Simulation summary

amorphous SiO2 with 4.1 OH per nm², reaction O-H* + MoO2Cl2 → O-MoO2Cl* + HCl at a full inhibitor layer of butyl(dimethylamino)dimethylsilane (bound by SiMe2(nBu)(NMe2) + H* → SiC6H15* + C2H7N; 2.1 per nm²), 1.45 nm² cell, gas at 10 Pa by transition-state theory on HSE06-D3(BJ)//r2SCAN+rVV10 (remark: not checked against measurements; one patch of a glass that a learned potential made; the slab has a lower form; with estimated vibrations) -> Arrhenius activation energy of the reaction from the adsorbed state (400 °C) 0.93 eV, log10 of the rate constant of the reaction from the adsorbed state in s⁻¹ (400 °C) 5.3, log10 of the reverse rate constant in s⁻¹ (400 °C) 10.3, log10 of the reaction probability per collision (400 °C) -7.1
NH2/NH-terminated amorphous Si3N4 (4.3 NH2/nm², 4.3 NH/nm²), reaction [C4H10O3Si]H* + Hf(NMe2)4 → [C4H10O3Si]Hf(NMe2)3* + HNMe2 (Hf(NMe2)4 = tetrakis(dimethylamido)hafnium) at a full inhibitor layer of butyltrihydroxysilane (bound by Si(nBu)(OH)3 + NH2* → SiC4H11O3* + NH3; 3.4 per nm²), 1.16 nm² cell, gas at 10 Pa by transition-state theory on r2SCAN+rVV10 (remark: not checked against measurements; its edge-sharing tetrahedra may be unusually reactive; one patch of a glass that a learned potential made; the slab has a lower form; with estimated vibrations) -> Arrhenius activation energy of the reaction from the adsorbed state (250 °C) 0.46 eV, log10 of the prefactor of the reaction from the adsorbed state in s⁻¹ (250 °C) 8.4, log10 of the rate constant of the reaction from the adsorbed state in s⁻¹ (250 °C) 3.9, log10 of the reverse rate constant in s⁻¹ (250 °C) 3.5, log10 of the reaction probability per collision (250 °C) -8.5
clean Ru(0001) surface, reaction HfCl4 → HfCl3* + Cl* at a full inhibitor layer of bis(dimethylamino)dimethylsilane (bound by SiMe2(NMe2)2 → SiC6H17N2* + ½ H2; 1.9 per nm²), 1.57 nm² cell, gas at 10 Pa by transition-state theory on rev-vdW-DF2//r2SCAN+rVV10 (remark: not checked against measurements; an unconfirmed saddle; the inhibitors move aside, over an unknown barrier; with estimated vibrations) -> Arrhenius activation energy of the reaction from the adsorbed state (250 °C) 0.37 eV, log10 of the rate constant of the reaction from the adsorbed state in s⁻¹ (250 °C) 9.6, log10 of the reverse rate constant in s⁻¹ (250 °C) 4.9, log10 of the forward rate per site in s⁻¹, ignoring the reverse reaction (250 °C) 1.6
amorphous Al2O3 with 7.2 OH per nm², reaction O-H* + MoO2Cl2 → O-MoO2Cl* + HCl at a full inhibitor layer of butylamine (bound by BuNH2 + OH* → C4H10N* + H2O; 3.6 per nm²), 1.11 nm² cell, gas at 10 Pa by transition-state theory on rev-vdW-DF2//r2SCAN+rVV10 (remark: not checked against measurements; an unconfirmed saddle; one patch of a glass that a learned potential made; the slab has a lower form; with estimated vibrations) -> Arrhenius activation energy of the reaction from the adsorbed state (400 °C) 0.66 eV, log10 of the rate constant of the reaction from the adsorbed state in s⁻¹ (400 °C) 8.3, log10 of the reverse rate constant in s⁻¹ (400 °C) 12.0, log10 of the reaction probability per collision (400 °C) -3.8
clean W(110) surface, reaction [C6H4N3]H* + Hf(NMe2)4 → [C6H4N3]Hf(NMe2)3* + HNMe2 (Hf(NMe2)4 = tetrakis(dimethylamido)hafnium) at a full inhibitor layer of benzotriazole (bound by benzotriazole → C6H5N3*; 2.0 per nm²), 1.48 nm² cell, gas at 10 Pa by transition-state theory on rev-vdW-DF2//r2SCAN+rVV10 (remark: not checked against measurements; with estimated vibrations) -> Arrhenius activation energy of the reaction from the adsorbed state (250 °C) 0.16 eV, log10 of the rate constant of the reaction from the adsorbed state in s⁻¹ (250 °C) 7.0, log10 of the reverse rate constant in s⁻¹ (250 °C) 5.7, Arrhenius activation energy of desorption of the gaseous product (250 °C) 0.65 eV, log10 of the rate constant of desorption of the gaseous product in s⁻¹ (250 °C) 12.0, log10 of the reaction probability per collision (250 °C) -4.1
bare C54-TiSi2(001), reaction [C6H6N]* + MoO2Cl2 → Cl* + [C6H6N]MoO2Cl* at a full inhibitor layer of aniline (bound by aniline → C6H6N* + H*; 4.5 per nm²), 1.57 nm² cell, gas at 10 Pa by transition-state theory on optB88-vdW//r2SCAN+rVV10 (remark: not checked against measurements; from a constrained structure, not a true saddle; the slab has a lower form; the top may be a constrained point on the way into the layer; with estimated vibrations) -> Arrhenius activation energy of the reaction from the adsorbed state (400 °C) 1.16 eV, log10 of the rate constant of the reaction from the adsorbed state in s⁻¹ (400 °C) 3.5, log10 of the reverse rate constant in s⁻¹ (400 °C) -2.7, log10 of the reaction probability per collision (400 °C) -10.6
non-crystalline HfO2 with 6.7 surface OH groups per square nanometer, reaction O-H* + HfI4 → O-HfI3* + HI, 1.19 nm² cell, gas at 10 Pa by transition-state theory on optB88-vdW//r2SCAN+rVV10 (remark: r2SCAN+rVV10 missed its lab check on sticking probabilities; one patch of a glass that a learned potential made; with estimated vibrations) -> Arrhenius activation energy of the reaction from the adsorbed state (250 °C) 0.55 eV, log10 of the rate constant of the reaction from the adsorbed state in s⁻¹ (250 °C) 7.2, log10 of the reverse rate constant in s⁻¹ (250 °C) 9.4, log10 of the reaction probability per collision (250 °C) 0.0
clean TiN(100), reaction InMe3 → C3H8In* + H* (by C-H scission, on the surface's metal atoms; InMe3 = trimethylindium), 1.16 nm² cell, gas at 10 Pa by transition-state theory on rev-vdW-DF2//r2SCAN+rVV10 (remark: this method missed its lab check on sticking probabilities; with estimated vibrations) -> Arrhenius activation energy of the reaction from the adsorbed state (250 °C) 1.67 eV, log10 of the rate constant of the reaction from the adsorbed state in s⁻¹ (250 °C) -3.7, log10 of the reverse rate constant in s⁻¹ (250 °C) 6.5, log10 of the reaction probability per collision (250 °C) -11.8
wurtzite-type CoO(0001) surface with a bridging OH coverage of 5.7 nm⁻² (model of the native oxide of Co), reaction Ru(EtCp)2 → C14H17Ru* + H* (by C-H scission, and then H2O leaves to the gas, taking the surface's OH with it; Ru(EtCp)2 = bis(ethylcyclopentadienyl)ruthenium), 1.40 nm² cell, gas at 10 Pa by transition-state theory on r2SCAN+rVV10 (remark: this method missed its lab check on sticking probabilities; an approximate top, which may be no true saddle; other bonds change too) -> Arrhenius activation energy of the reaction from the adsorbed state (250 °C) 0.81 eV, log10 of the prefactor of the reaction from the adsorbed state in s⁻¹ (250 °C) 12.9, log10 of the rate constant of the reaction from the adsorbed state in s⁻¹ (250 °C) 5.1, log10 of the reverse rate constant in s⁻¹ (250 °C) 9.0, log10 of the reaction probability per collision (250 °C) -7.2
clean Cu(111) surface, reaction Ta(NMe2)5 → C10H29N5Ta* + H* (by C-H scission; Ta(NMe2)5 = pentakis(dimethylamido)tantalum) at a full inhibitor layer of acetylacetone (enol) (bound by Hacac → C5H7O2* + ½ H2; 2.7 per nm²), less one molecule per cell,, 1.48 nm² cell, gas at 10 Pa by transition-state theory on rev-vdW-DF2//r2SCAN+rVV10 (remark: not checked against measurements; an unconfirmed saddle; the inhibitors move aside, over an unknown barrier; with estimated vibrations) -> Arrhenius activation energy of the reaction from the adsorbed state (250 °C) 0.49 eV, log10 of the rate constant of the reaction from the adsorbed state in s⁻¹ (250 °C) 9.3, log10 of the reaction probability per collision (250 °C) -3.6
Cu2O(100) surface bearing 5.6 bridging OH groups per nm², representing the native oxide of copper, reaction MoO2Br2 → MoO2Br* + Br* (with one of the surface's OH pulled off it and onto the Mo), 1.43 nm² cell, gas at 10 Pa by transition-state theory on r2SCAN+rVV10 (remark: this method missed its lab check on sticking probabilities; an electron probably moves on adsorption) -> Arrhenius activation energy of the reaction from the adsorbed state (250 °C) 0.44 eV, log10 of the prefactor of the reaction from the adsorbed state in s⁻¹ (250 °C) 12.8, log10 of the rate constant of the reaction from the adsorbed state in s⁻¹ (250 °C) 8.6, log10 of the forward rate per site in s⁻¹, ignoring the reverse reaction (250 °C) 4.1
clean Mo(110) surface, reaction Hf(NMe2)4 → C8H23HfN4* + H* (by C-H scission; Hf(NMe2)4 = tetrakis(dimethylamido)hafnium) at a full inhibitor layer of butanethiol (bound by BuSH → C4H9S* + ½ H2; 5.9 per nm²), less one molecule per cell,, 1.54 nm² cell, gas at 10 Pa by transition-state theory on optB88-vdW//r2SCAN+rVV10 (remark: not checked against measurements; a higher saddle may lie on the way; an unconfirmed saddle; with estimated vibrations) -> Arrhenius activation energy of the reaction from the adsorbed state (250 °C) 2.34 eV, log10 of the rate constant of the reaction from the adsorbed state in s⁻¹ (250 °C) -13.4, log10 of the reaction probability per collision (250 °C) -25.9
amorphous MoO3 with 4.1 × 10¹⁴ OH/cm² (model of Mo native oxide), reaction OH* + aniline → NHPh* + H2O, 1.46 nm² cell, gas at 10 Pa by transition-state theory on optB88-vdW//r2SCAN+rVV10 (remark: r2SCAN+rVV10 missed its lab check on sticking probabilities; an electron probably moves on adsorption; an upper limit; one patch of a glass that a learned potential made; the adsorbed molecule is an ion; with estimated vibrations) -> Arrhenius activation energy of the reaction from the adsorbed state (250 °C) 1.33 eV, log10 of the rate constant of the reaction from the adsorbed state in s⁻¹ (250 °C) -0.9
clean (100) surface of Si0.5Ge0.5 with p(2×2) ordering of buckled dimers, reaction GeH4 → GeH3* + H*, 1.22 nm² cell, gas at 10 Pa by transition-state theory on r2SCAN+rVV10 (remark: this method missed its lab check on sticking probabilities; a lower path may exist; one random arrangement of the alloy) -> Arrhenius activation energy of the reaction from the adsorbed state (250 °C) 0.40 eV, log10 of the prefactor of the reaction from the adsorbed state in s⁻¹ (250 °C) 12.3, log10 of the rate constant of the reaction from the adsorbed state in s⁻¹ (250 °C) 8.4, log10 of the reverse rate constant in s⁻¹ (250 °C) -4.0, log10 of the forward rate per site in s⁻¹, ignoring the reverse reaction (250 °C) 1.9
(0001) surface of cobalt with all fcc hollow sites occupied by hydrogen atoms, reaction HfCl4 → HfCl3* + Cl*, 0.84 nm² cell, gas at 10 Pa by transition-state theory on rev-vdW-DF2//r2SCAN+rVV10 (remark: this method missed its lab check on sticking probabilities; a higher saddle may lie on the way; another reaction may be faster) -> Arrhenius activation energy of the reaction from the adsorbed state (250 °C) 0.87 eV, log10 of the rate constant of the reaction from the adsorbed state in s⁻¹ (250 °C) 3.0, log10 of the reverse rate constant in s⁻¹ (250 °C) 12.1, log10 of the forward rate per site in s⁻¹, ignoring the reverse reaction (250 °C) -6.2